DFT results

an isolated slab with 4 metal-atom layers built from bulk ferroelectric Pca21 HfO2 in the (100) orientation (polar axis [001], H2O-covered surfaces (2 H2O/25 Å² each)) was studied in HSE06 on r2SCAN+rVV10 geometries (remark: not checked against measurements; sensitive to the arrangement of H; the k-mesh can miss a band edge), where its χ (mean of both faces) equals 0.82 eV. Within one-shot HSE06 on r2SCAN+rVV10 orbitals and geometries, a free-standing (100) film of 6 cation layers cut from polar orthorhombic (Pca21) Hf0.5Zr0.5O2 (polar axis c, Hf and Zr in alternate planes, at +3% biaxial strain, bare) (remark: not checked against measurements; it may have no barrier to the lower form; only metastable; the k-mesh can miss a band edge) is found to have an EA (positive polar face) of 2.63 eV. a free-standing (110) film of 6 cation layers cut from rutile (P42/mnm) TiO2 (2×1 cell, bare, doped with 2 In for Ti and 1 O vacancy per 38 Å² cell, dopants in the outermost cation layer) was studied in one-shot HSE06 on r2SCAN+rVV10 orbitals and geometries (remark: not checked against measurements; one-shot gaps come out too wide in this compound; the k-mesh can miss a band edge), where its χ (dopant-side surface) equals 3.92 eV, its electron affinity of the far surface equals 4.39 eV and its calculated E_g (counting any surface states) equals 3.95 eV. Within one-shot HSE06 on r2SCAN+rVV10 orbitals and geometries, a freestanding anatase (I41/amd) TiO2 (101) slab with 4 cation layers (p(2×1), both faces with 1 O replaced by 2 Cl apiece, per 39 Å² cell) (remark: not checked against measurements; one-shot gaps come out too wide in this compound; the k-mesh can miss a band edge) is found to have a χ (mean of both faces) of 5.17 eV and a calculated E_g (counting any surface states) of 3.91 eV. Within one-shot HSE06 on r2SCAN+rVV10 orbitals and geometries, a free-standing (011) film of 4 cation layers cut from polar orthorhombic (Pca21) ZrO2 (polar axis c, with 3 H2O taken up on each face and 1 × (H⁺ taken off on the positive face and H⁺ added on the negative face) per 38 Å² cell) (remark: not checked against measurements; some molecules are loosely bound and turn easily; sensitive to the arrangement of H; the k-mesh can miss a band edge) is found to have an EA (positive polar face) of 1.05 eV.